[r2SCAN, against HSE06's band edges] chalcopyrite silver selenogallate, Se-site vacancy: donor level below the CBM = 0.83 eV, acceptor ionization energy = 0.89 eV, ionisation energy of the defect's deepest level with respect to the closer band edge = 0.57 eV